Q: What does DFT-r2SCAN give for NbO₉TiW [P3m1] (fixed NbWIrO₉ cell)?
A: The spin polarization ratio near the Fermi energy is -81.07 %.

Q: What does DFT-r2SCAN give for FeNbF6 [Fm-3m] (+0.5% biaxial strain in the (001) plane)?
A: The spin polarization ratio near the Fermi energy is -100 %.